crystal, space group, case, theory, remark, result
Ge2Al2Te5, P-3m1, external pressure of 1 GPa, SCAN, doubtful, density of states within about 0.2 eV of the Fermi level 0.121 states/eV per atom
PdLi, P-6m2, -, PBE+D2, -, density of states within about 0.2 eV of the Fermi level 0.295 states/eV per atom; mean Fermi velocity 7.759 10⁵ m/s